Simulation summary

[Boltzmann equation in PET-MAD, on a structure that the potential relaxed and DFT didn't] Lu2GeS5 in C2/m, temperature: 300: mean lattice thermal conductivity κ_L at 300 K (BTE, machine learning potential) = 4.55 W m-1 K-1, lattice thermal conductivity along the most conductive direction at 300 K from the Boltzmann transport equation with a machine-learned potential = 5.67 W m-1 K-1, lowest principal lattice thermal conductivity (LTC) at 300 K from a phonon BTE calculation with a machine learning potential (MLP) = 3.22 W m-1 K-1, highest-to-lowest directional ratio of lattice thermal conductivity κ_l at 300 K obtained by solving the BTE with a machine learning potential (MLP) = 1.76, Tr(κ_L)/3 of the isotope-pure crystal at 300 K from the phonon Boltzmann equation with an ML interatomic potential = 4.58 W m-1 K-1, average phonon linewidth as a percentage of frequency at 300 K from a BTE calculation with a machine learning potential (MLP) = 1.42 %
[Boltzmann equation in PET-MAD, on a structure that the potential relaxed and DFT didn't] CdGa2O4 in Fd-3m, temperature: 300: mean lattice thermal conductivity κ_L at 300 K (BTE, machine learning potential) = 10.27 W m-1 K-1, lattice thermal conductivity along the most conductive direction at 300 K from the Boltzmann transport equation with a machine-learned potential = 10.27 W m-1 K-1, lowest principal lattice thermal conductivity (LTC) at 300 K from a phonon BTE calculation with a machine learning potential (MLP) = 10.27 W m-1 K-1, highest-to-lowest directional ratio of lattice thermal conductivity κ_l at 300 K obtained by solving the BTE with a machine learning potential (MLP) = 1.00, Tr(κ_L)/3 of the isotope-pure crystal at 300 K from the phonon Boltzmann equation with an ML interatomic potential = 10.38 W m-1 K-1, average phonon linewidth as a percentage of frequency at 300 K from a BTE calculation with a machine learning potential (MLP) = 2.10 %
[Boltzmann equation in PET-MAD, on a structure that the potential relaxed and DFT didn't] InGaTeO6 in P42nm, temperature: 300: mean lattice thermal conductivity κ_L at 300 K (BTE, machine learning potential) = 12.99 W m-1 K-1, lattice thermal conductivity along the most conductive direction at 300 K from the Boltzmann transport equation with a machine-learned potential = 13.01 W m-1 K-1, lowest principal lattice thermal conductivity (LTC) at 300 K from a phonon BTE calculation with a machine learning potential (MLP) = 12.94 W m-1 K-1, highest-to-lowest directional ratio of lattice thermal conductivity κ_l at 300 K obtained by solving the BTE with a machine learning potential (MLP) = 1.01, Tr(κ_L)/3 of the isotope-pure crystal at 300 K from the phonon Boltzmann equation with an ML interatomic potential = 13.10 W m-1 K-1, average phonon linewidth as a percentage of frequency at 300 K from a BTE calculation with a machine learning potential (MLP) = 1.36 %
[Boltzmann equation in PET-MAD, on a structure that the potential relaxed and DFT didn't] HfIrAs in F-43m, temperature: 300: mean lattice thermal conductivity κ_L at 300 K (BTE, machine learning potential) = 10.96 W m-1 K-1, lattice thermal conductivity along the most conductive direction at 300 K from the Boltzmann transport equation with a machine-learned potential = 10.96 W m-1 K-1, lowest principal lattice thermal conductivity (LTC) at 300 K from a phonon BTE calculation with a machine learning potential (MLP) = 10.96 W m-1 K-1, highest-to-lowest directional ratio of lattice thermal conductivity κ_l at 300 K obtained by solving the BTE with a machine learning potential (MLP) = 1.00, Tr(κ_L)/3 of the isotope-pure crystal at 300 K from the phonon Boltzmann equation with an ML interatomic potential = 11.02 W m-1 K-1, average phonon linewidth as a percentage of frequency at 300 K from a BTE calculation with a machine learning potential (MLP) = 0.63 %
[Boltzmann equation in PET-MAD, on a structure that the potential relaxed and DFT didn't] Lu2HfSe5 in C2/m, temperature: 300: mean lattice thermal conductivity κ_L at 300 K (BTE, machine learning potential) = 3.23 W m-1 K-1, lattice thermal conductivity along the most conductive direction at 300 K from the Boltzmann transport equation with a machine-learned potential = 4.77 W m-1 K-1, lowest principal lattice thermal conductivity (LTC) at 300 K from a phonon BTE calculation with a machine learning potential (MLP) = 1.50 W m-1 K-1, highest-to-lowest directional ratio of lattice thermal conductivity κ_l at 300 K obtained by solving the BTE with a machine learning potential (MLP) = 3.18, Tr(κ_L)/3 of the isotope-pure crystal at 300 K from the phonon Boltzmann equation with an ML interatomic potential = 3.25 W m-1 K-1, average phonon linewidth as a percentage of frequency at 300 K from a BTE calculation with a machine learning potential (MLP) = 2.20 %
[Boltzmann equation in PET-MAD, on a structure that the potential relaxed and DFT didn't] NbBO4 in I41/amd, temperature: 300: mean lattice thermal conductivity κ_L at 300 K (BTE, machine learning potential) = 35.06 W m-1 K-1, lattice thermal conductivity along the most conductive direction at 300 K from the Boltzmann transport equation with a machine-learned potential = 44.13 W m-1 K-1, lowest principal lattice thermal conductivity (LTC) at 300 K from a phonon BTE calculation with a machine learning potential (MLP) = 30.53 W m-1 K-1, highest-to-lowest directional ratio of lattice thermal conductivity κ_l at 300 K obtained by solving the BTE with a machine learning potential (MLP) = 1.45, Tr(κ_L)/3 of the isotope-pure crystal at 300 K from the phonon Boltzmann equation with an ML interatomic potential = 35.23 W m-1 K-1, average phonon linewidth as a percentage of frequency at 300 K from a BTE calculation with a machine learning potential (MLP) = 0.70 %
[Boltzmann equation in PET-MAD, on a structure that the potential relaxed and DFT didn't] Cs4MgBi2 in P21/c, temperature: 300: mean lattice thermal conductivity κ_L at 300 K (BTE, machine learning potential) = 0.28 W m-1 K-1, lattice thermal conductivity along the most conductive direction at 300 K from the Boltzmann transport equation with a machine-learned potential = 0.30 W m-1 K-1, lowest principal lattice thermal conductivity (LTC) at 300 K from a phonon BTE calculation with a machine learning potential (MLP) = 0.25 W m-1 K-1, highest-to-lowest directional ratio of lattice thermal conductivity κ_l at 300 K obtained by solving the BTE with a machine learning potential (MLP) = 1.19, Tr(κ_L)/3 of the isotope-pure crystal at 300 K from the phonon Boltzmann equation with an ML interatomic potential = 0.28 W m-1 K-1, average phonon linewidth as a percentage of frequency at 300 K from a BTE calculation with a machine learning potential (MLP) = 7.00 %
[Boltzmann equation in PET-MAD, on a structure that the potential relaxed and DFT didn't] Cs3BiTe3 in P213, temperature: 300: mean lattice thermal conductivity κ_L at 300 K (BTE, machine learning potential) = 0.15 W m-1 K-1, lattice thermal conductivity along the most conductive direction at 300 K from the Boltzmann transport equation with a machine-learned potential = 0.15 W m-1 K-1, lowest principal lattice thermal conductivity (LTC) at 300 K from a phonon BTE calculation with a machine learning potential (MLP) = 0.15 W m-1 K-1, highest-to-lowest directional ratio of lattice thermal conductivity κ_l at 300 K obtained by solving the BTE with a machine learning potential (MLP) = 1.00, Tr(κ_L)/3 of the isotope-pure crystal at 300 K from the phonon Boltzmann equation with an ML interatomic potential = 0.15 W m-1 K-1, average phonon linewidth as a percentage of frequency at 300 K from a BTE calculation with a machine learning potential (MLP) = 6.37 %
[Boltzmann equation in PET-MAD, on a structure that the potential relaxed and DFT didn't] TlAlSb2 in I-42d, temperature: 300: mean lattice thermal conductivity κ_L at 300 K (BTE, machine learning potential) = 4.32 W m-1 K-1, lattice thermal conductivity along the most conductive direction at 300 K from the Boltzmann transport equation with a machine-learned potential = 4.54 W m-1 K-1, lowest principal lattice thermal conductivity (LTC) at 300 K from a phonon BTE calculation with a machine learning potential (MLP) = 3.88 W m-1 K-1, highest-to-lowest directional ratio of lattice thermal conductivity κ_l at 300 K obtained by solving the BTE with a machine learning potential (MLP) = 1.17, Tr(κ_L)/3 of the isotope-pure crystal at 300 K from the phonon Boltzmann equation with an ML interatomic potential = 4.34 W m-1 K-1, average phonon linewidth as a percentage of frequency at 300 K from a BTE calculation with a machine learning potential (MLP) = 0.80 %
[Boltzmann equation in PET-MAD, on a structure that the potential relaxed and DFT didn't] Be2TeSe in P-4m2, temperature: 300: mean lattice thermal conductivity κ_L at 300 K (BTE, machine learning potential) = 37.20 W m-1 K-1, lattice thermal conductivity along the most conductive direction at 300 K from the Boltzmann transport equation with a machine-learned potential = 44.28 W m-1 K-1, lowest principal lattice thermal conductivity (LTC) at 300 K from a phonon BTE calculation with a machine learning potential (MLP) = 23.04 W m-1 K-1, highest-to-lowest directional ratio of lattice thermal conductivity κ_l at 300 K obtained by solving the BTE with a machine learning potential (MLP) = 1.92, Tr(κ_L)/3 of the isotope-pure crystal at 300 K from the phonon Boltzmann equation with an ML interatomic potential = 52.85 W m-1 K-1, average phonon linewidth as a percentage of frequency at 300 K from a BTE calculation with a machine learning potential (MLP) = 0.31 %
[Boltzmann equation in PET-MAD, on a structure that the potential relaxed and DFT didn't] KBaCdGaTe4 in C2/c, temperature: 300: mean lattice thermal conductivity κ_L at 300 K (BTE, machine learning potential) = 0.33 W m-1 K-1, lattice thermal conductivity along the most conductive direction at 300 K from the Boltzmann transport equation with a machine-learned potential = 0.37 W m-1 K-1, lowest principal lattice thermal conductivity (LTC) at 300 K from a phonon BTE calculation with a machine learning potential (MLP) = 0.29 W m-1 K-1, highest-to-lowest directional ratio of lattice thermal conductivity κ_l at 300 K obtained by solving the BTE with a machine learning potential (MLP) = 1.31, Tr(κ_L)/3 of the isotope-pure crystal at 300 K from the phonon Boltzmann equation with an ML interatomic potential = 0.33 W m-1 K-1, average phonon linewidth as a percentage of frequency at 300 K from a BTE calculation with a machine learning potential (MLP) = 6.68 %
[Boltzmann equation in PET-MAD, on a structure that the potential relaxed and DFT didn't] ZnBe3Se4 in I-42m, temperature: 300: mean lattice thermal conductivity κ_L at 300 K (BTE, machine learning potential) = 27.42 W m-1 K-1, lattice thermal conductivity along the most conductive direction at 300 K from the Boltzmann transport equation with a machine-learned potential = 28.62 W m-1 K-1, lowest principal lattice thermal conductivity (LTC) at 300 K from a phonon BTE calculation with a machine learning potential (MLP) = 25.02 W m-1 K-1, highest-to-lowest directional ratio of lattice thermal conductivity κ_l at 300 K obtained by solving the BTE with a machine learning potential (MLP) = 1.14, Tr(κ_L)/3 of the isotope-pure crystal at 300 K from the phonon Boltzmann equation with an ML interatomic potential = 31.59 W m-1 K-1, average phonon linewidth as a percentage of frequency at 300 K from a BTE calculation with a machine learning potential (MLP) = 0.43 %
[Boltzmann equation in PET-MAD, on a structure that the potential relaxed and DFT didn't] LuAlMoO6 in Pna21, temperature: 300: mean lattice thermal conductivity κ_L at 300 K (BTE, machine learning potential) = 5.74 W m-1 K-1, Tr(κ_L)/3 of the isotope-pure crystal at 300 K from the phonon Boltzmann equation with an ML interatomic potential = 5.78 W m-1 K-1, average phonon linewidth as a percentage of frequency at 300 K from a BTE calculation with a machine learning potential (MLP) = 1.62 %, ratio of coherences' conductivity κ_C to total lattice thermal conductivity at 300 K (Boltzmann equation, machine-learned force field) = 9.35 %, proportion of heat-carrying phonon scattering due to 4-phonon interactions at 300 K (Peierls-Boltzmann equation, machine-learning force field) = 1.9 %, phonon mean free path at 50% cumulative lattice thermal conductivity at 300 K (BTE, machine-learning potential) = 43.2 nm
[Boltzmann equation in PET-MAD, on a structure that the potential relaxed and DFT didn't] RbAlO2 (rubidium aluminate) in Pbca, temperature: 300: mean lattice thermal conductivity κ_L at 300 K (BTE, machine learning potential) = 1.90 W m-1 K-1, lattice thermal conductivity along the most conductive direction at 300 K from the Boltzmann transport equation with a machine-learned potential = 2.03 W m-1 K-1, lowest principal lattice thermal conductivity (LTC) at 300 K from a phonon BTE calculation with a machine learning potential (MLP) = 1.74 W m-1 K-1, highest-to-lowest directional ratio of lattice thermal conductivity κ_l at 300 K obtained by solving the BTE with a machine learning potential (MLP) = 1.17, Tr(κ_L)/3 of the isotope-pure crystal at 300 K from the phonon Boltzmann equation with an ML interatomic potential = 1.90 W m-1 K-1, average phonon linewidth as a percentage of frequency at 300 K from a BTE calculation with a machine learning potential (MLP) = 7.69 %
[Boltzmann equation in PET-MAD, on a structure that the potential relaxed and DFT didn't] Lu2IBr5 in R3m, temperature: 300: mean lattice thermal conductivity κ_L at 300 K (BTE, machine learning potential) = 0.42 W m-1 K-1, lattice thermal conductivity along the most conductive direction at 300 K from the Boltzmann transport equation with a machine-learned potential = 0.66 W m-1 K-1, lowest principal lattice thermal conductivity (LTC) at 300 K from a phonon BTE calculation with a machine learning potential (MLP) = 0.30 W m-1 K-1, highest-to-lowest directional ratio of lattice thermal conductivity κ_l at 300 K obtained by solving the BTE with a machine learning potential (MLP) = 2.17, Tr(κ_L)/3 of the isotope-pure crystal at 300 K from the phonon Boltzmann equation with an ML interatomic potential = 0.42 W m-1 K-1, average phonon linewidth as a percentage of frequency at 300 K from a BTE calculation with a machine learning potential (MLP) = 3.72 %
[Boltzmann equation in PET-MAD, on a structure that the potential relaxed and DFT didn't] La2O3 (lanthanum sesquioxide) in R-3c, temperature: 300: mean lattice thermal conductivity κ_L at 300 K (BTE, machine learning potential) = 6.15 W m-1 K-1, lattice thermal conductivity along the most conductive direction at 300 K from the Boltzmann transport equation with a machine-learned potential = 6.77 W m-1 K-1, lowest principal lattice thermal conductivity (LTC) at 300 K from a phonon BTE calculation with a machine learning potential (MLP) = 4.91 W m-1 K-1, highest-to-lowest directional ratio of lattice thermal conductivity κ_l at 300 K obtained by solving the BTE with a machine learning potential (MLP) = 1.38, Tr(κ_L)/3 of the isotope-pure crystal at 300 K from the phonon Boltzmann equation with an ML interatomic potential = 6.15 W m-1 K-1, average phonon linewidth as a percentage of frequency at 300 K from a BTE calculation with a machine learning potential (MLP) = 3.13 %
[Boltzmann equation in PET-MAD, on a structure that the potential relaxed and DFT didn't] K2CuO2 in Immm, temperature: 300: mean lattice thermal conductivity κ_L at 300 K (BTE, machine learning potential) = 3.53 W m-1 K-1, lattice thermal conductivity along the most conductive direction at 300 K from the Boltzmann transport equation with a machine-learned potential = 6.42 W m-1 K-1, lowest principal lattice thermal conductivity (LTC) at 300 K from a phonon BTE calculation with a machine learning potential (MLP) = 1.49 W m-1 K-1, highest-to-lowest directional ratio of lattice thermal conductivity κ_l at 300 K obtained by solving the BTE with a machine learning potential (MLP) = 4.32, Tr(κ_L)/3 of the isotope-pure crystal at 300 K from the phonon Boltzmann equation with an ML interatomic potential = 3.54 W m-1 K-1, average phonon linewidth as a percentage of frequency at 300 K from a BTE calculation with a machine learning potential (MLP) = 5.56 %
[Boltzmann equation in PET-MAD, on a structure that the potential relaxed and DFT didn't] ZnAl3As3Se in R3m, temperature: 300: mean lattice thermal conductivity κ_L at 300 K (BTE, machine learning potential) = 19.32 W m-1 K-1, lattice thermal conductivity along the most conductive direction at 300 K from the Boltzmann transport equation with a machine-learned potential = 20.12 W m-1 K-1, lowest principal lattice thermal conductivity (LTC) at 300 K from a phonon BTE calculation with a machine learning potential (MLP) = 17.72 W m-1 K-1, highest-to-lowest directional ratio of lattice thermal conductivity κ_l at 300 K obtained by solving the BTE with a machine learning potential (MLP) = 1.14, Tr(κ_L)/3 of the isotope-pure crystal at 300 K from the phonon Boltzmann equation with an ML interatomic potential = 19.77 W m-1 K-1, average phonon linewidth as a percentage of frequency at 300 K from a BTE calculation with a machine learning potential (MLP) = 0.66 %
[Boltzmann equation in PET-MAD, on a structure that the potential relaxed and DFT didn't] CaTiPd2Bi2 in I-42d, temperature: 300: mean lattice thermal conductivity κ_L at 300 K (BTE, machine learning potential) = 2.60 W m-1 K-1, lattice thermal conductivity along the most conductive direction at 300 K from the Boltzmann transport equation with a machine-learned potential = 2.64 W m-1 K-1, lowest principal lattice thermal conductivity (LTC) at 300 K from a phonon BTE calculation with a machine learning potential (MLP) = 2.50 W m-1 K-1, highest-to-lowest directional ratio of lattice thermal conductivity κ_l at 300 K obtained by solving the BTE with a machine learning potential (MLP) = 1.06, Tr(κ_L)/3 of the isotope-pure crystal at 300 K from the phonon Boltzmann equation with an ML interatomic potential = 2.61 W m-1 K-1, average phonon linewidth as a percentage of frequency at 300 K from a BTE calculation with a machine learning potential (MLP) = 1.20 %
[Boltzmann equation in PET-MAD, on a structure that the potential relaxed and DFT didn't] RbYF4 in P4/mmm, temperature: 300: mean lattice thermal conductivity κ_L at 300 K (BTE, machine learning potential) = 4.26 W m-1 K-1, lattice thermal conductivity along the most conductive direction at 300 K from the Boltzmann transport equation with a machine-learned potential = 4.77 W m-1 K-1, lowest principal lattice thermal conductivity (LTC) at 300 K from a phonon BTE calculation with a machine learning potential (MLP) = 3.24 W m-1 K-1, highest-to-lowest directional ratio of lattice thermal conductivity κ_l at 300 K obtained by solving the BTE with a machine learning potential (MLP) = 1.47, Tr(κ_L)/3 of the isotope-pure crystal at 300 K from the phonon Boltzmann equation with an ML interatomic potential = 4.26 W m-1 K-1, average phonon linewidth as a percentage of frequency at 300 K from a BTE calculation with a machine learning potential (MLP) = 4.20 %
[Boltzmann equation in PET-MAD, on a structure that the potential relaxed and DFT didn't] Mg2GeO4 (magnesium orthogermanate) in Fd-3m, temperature: 300: mean lattice thermal conductivity κ_L at 300 K (BTE, machine learning potential) = 32.22 W m-1 K-1, lattice thermal conductivity along the most conductive direction at 300 K from the Boltzmann transport equation with a machine-learned potential = 32.22 W m-1 K-1, lowest principal lattice thermal conductivity (LTC) at 300 K from a phonon BTE calculation with a machine learning potential (MLP) = 32.22 W m-1 K-1, highest-to-lowest directional ratio of lattice thermal conductivity κ_l at 300 K obtained by solving the BTE with a machine learning potential (MLP) = 1.00, Tr(κ_L)/3 of the isotope-pure crystal at 300 K from the phonon Boltzmann equation with an ML interatomic potential = 33.60 W m-1 K-1, average phonon linewidth as a percentage of frequency at 300 K from a BTE calculation with a machine learning potential (MLP) = 0.76 %
[Boltzmann equation in PET-MAD, on a structure that the potential relaxed and DFT didn't] MgAl3SiAs5 in P1, temperature: 300: mean lattice thermal conductivity κ_L at 300 K (BTE, machine learning potential) = 33.72 W m-1 K-1, lattice thermal conductivity along the most conductive direction at 300 K from the Boltzmann transport equation with a machine-learned potential = 34.44 W m-1 K-1, lowest principal lattice thermal conductivity (LTC) at 300 K from a phonon BTE calculation with a machine learning potential (MLP) = 32.88 W m-1 K-1, highest-to-lowest directional ratio of lattice thermal conductivity κ_l at 300 K obtained by solving the BTE with a machine learning potential (MLP) = 1.05, Tr(κ_L)/3 of the isotope-pure crystal at 300 K from the phonon Boltzmann equation with an ML interatomic potential = 33.91 W m-1 K-1, average phonon linewidth as a percentage of frequency at 300 K from a BTE calculation with a machine learning potential (MLP) = 0.38 %
[Boltzmann equation in PET-MAD, on a structure that the potential relaxed and DFT didn't] Cu3Hg2Ga3Sn4Te16 in P-4, temperature: 300: mean lattice thermal conductivity κ_L at 300 K (BTE, machine learning potential) = 1.46 W m-1 K-1, lattice thermal conductivity along the most conductive direction at 300 K from the Boltzmann transport equation with a machine-learned potential = 1.69 W m-1 K-1, lowest principal lattice thermal conductivity (LTC) at 300 K from a phonon BTE calculation with a machine learning potential (MLP) = 1.34 W m-1 K-1, highest-to-lowest directional ratio of lattice thermal conductivity κ_l at 300 K obtained by solving the BTE with a machine learning potential (MLP) = 1.26, Tr(κ_L)/3 of the isotope-pure crystal at 300 K from the phonon Boltzmann equation with an ML interatomic potential = 1.47 W m-1 K-1, average phonon linewidth as a percentage of frequency at 300 K from a BTE calculation with a machine learning potential (MLP) = 1.53 %
[Boltzmann equation in PET-OMat, on a structure that the potential relaxed and DFT didn't] Cs2Ni2Cr3O12 in P213, temperature: 300: mean lattice thermal conductivity κ_L at 300 K (BTE, machine learning potential) = 1.01 W m-1 K-1, lattice thermal conductivity along the most conductive direction at 300 K from the Boltzmann transport equation with a machine-learned potential = 1.01 W m-1 K-1, lowest principal lattice thermal conductivity (LTC) at 300 K from a phonon BTE calculation with a machine learning potential (MLP) = 1.01 W m-1 K-1, highest-to-lowest directional ratio of lattice thermal conductivity κ_l at 300 K obtained by solving the BTE with a machine learning potential (MLP) = 1.00, Tr(κ_L)/3 of the isotope-pure crystal at 300 K from the phonon Boltzmann equation with an ML interatomic potential = 1.01 W m-1 K-1, average phonon linewidth as a percentage of frequency at 300 K from a BTE calculation with a machine learning potential (MLP) = 3.94 %